Simulation summary

Calculations on B2 thallium chloride (ion: Cl, by: vacancy, directions: 1) with r²SCAN+rVV10 (on a learned potential's structures, which DFT didn't relax again where its forces were small, with any size correction from that potential's own relaxations) yield a Cl vacancy migration barrier of 0.27 eV.